Task: estimate the r²SCAN+rVV10 result for one HCl molecule in amorphous GeSe2 (at one cell's bottleneck, centred 1.99 Å from the nearest atom of the undisturbed glass, closest contact H to Se 2.02 Å) (remark: not checked against measurements; a learned potential made the glass; a lower path may be missing).
Answer: energy barrier for permeation from the gas phase to the highest saddle point on the most favourable path through the glass 0.51 eV, diffusion barrier (highest point on the lowest-barrier path through the glass, relative to the lowest-energy site) 0.88 eV and ZPE correction to the permeation barrier 0.03 eV

Task: estimate the DFT-HSE06 result for an Oᵢ center in ferroelectric orthorhombic HfO₂ (net spin 1 μB at charge +1 and 0 μB at charge 0) (remark: one charge is never the lowest (negative U); such values missed their lab check).
Answer: emission bandwidth at 0 K for electron capture by a center of charge +1 0.56 eV